First-principles data

r2SCAN+rVV10 predicts that a free-standing (101) film of 8 cation layers cut from polar orthorhombic (Pca21) HfO2 (polar axis c, with 1 × (O replaced by 2 Cl) on each face per 36 Å² cell) (remark: not checked against measurements; it may have no barrier to the lower form; only metastable) has an avg. bond length (cation layer no. 1 from the +P surface) of 2.152 angstrom, an avg. bond length (cation layer no. 2 from the +P surface) of 2.088 angstrom, an avg. bond length (cation layer no. 3 from the +P surface) of 2.128 angstrom, an avg. bond length (cation layer no. 4 from the +P surface) of 2.112 angstrom, an avg. bond length (cation layer no. 5 from the +P surface) of 2.114 angstrom and an avg. bond length (cation layer no. 6 from the +P surface) of 2.121 angstrom.